When CrVO4-type vanadium(III) orthophosphate [Cmcm] is calculated with HSE, the calculated lowest direct bandgap is 3.21 eV, the density is 3.75 g/cc and the signed distance to the hull of all other phases (positive above) is -58 meV atom⁻¹.
When Ca7Sb3O2 [I4/mmm] is calculated with r²SCAN, the density is 3.89 g/cc, the signed distance to the hull of all other phases (positive above) is 54 meV atom⁻¹, the E_coh is 4.17 eV atom⁻¹ and the total density of states (TDOS) at E_F is 0.30 per eV per atom.
We ran r²SCAN on the (10-1) surface of SrAl2O4 [P21] and found that its H2 adsorption energy ΔE_ads in the molecular state from r2SCAN is -0.12 eV.
We ran a search for surface states (r2SCAN+rVV10) on Cd2MgSe2S [Cmc21] (remark: may differ on a face or cut of like energy) and found that its calculated extension of empty surface states into the gap from the conduction band edge is 0.00 eV, its calculated extension of filled surface states into the gap from the valence band edge is 0.00 eV and its calculated combined extension of occupied and unoccupied surface states into the gap is 0.00 eV.
When the lanthanum zinc oxide La5Zn2O2 [Ima2] is calculated with r2SCAN+rVV10, the cell volume per atom is 26.0 Å^3/atom.
We ran r²SCAN on the titanium aluminum carbide Ti7Al3C9 [P63/mmc] (no spin) and found that its density is 4.39 g/cc, its E_coh is 6.64 eV atom⁻¹ and its total density of states (TDOS) at E_F is 0.104 per eV per atom.
We ran r2SCAN+U on Pt4CoCu4La16Ba7O40 [P1] and found that its formation energy from the elements is -2.89 eV atom⁻¹.
When BeAl2Te4 [I-4] is calculated with HSE, the total magnetic moment per atom is 0.00 μ_B/atom.
When In5P3Te3 [Pc] is calculated with the study of doping limits (r2SCAN+rVV10, against HSE06's band edges), the E_F − E_V at the p-type doping limit is -0.08 eV and the n-type pinning energy below the CBM is -0.296 eV.
When the cadmium zinc telluride Cd3ZnTe4 [P-43m] is calculated with G0W0 with spin-orbit coupling, the calculated bandgap is 1.63 eV.
We ran r2SCAN+rVV10 on intermetallic LuPdGa2 [Cmcm] and found that its cell volume per atom is 17.4 Å^3/atom.
We ran HSE on mercuric molybdate [I41/a] and found that its total magnetic moment per atom is 0.00 μ_B/atom.
When the rubidium indium telluride Rb4In2Te5 [P-1] is calculated with r2SCAN+rVV10, the cell volume per atom is 41.8 Å^3/atom.
When Zn2GeSe4 [I-4] is calculated with HSE, the calculated bandgap is 2.05 eV.
We ran r²SCAN on intermetallic La2Pt4Al3 [Cmce] and found that its density is 11.02 g/cc, its signed distance to the hull of all other phases (positive above) is 56 meV atom⁻¹, its E_coh is 5.76 eV atom⁻¹ and its total density of states (TDOS) at E_F is 0.47 per eV per atom.
When Th4Ge3Sb [Cmmm] is calculated with r²SCAN, the total magnetic moment per atom is 0.00 μ_B/atom.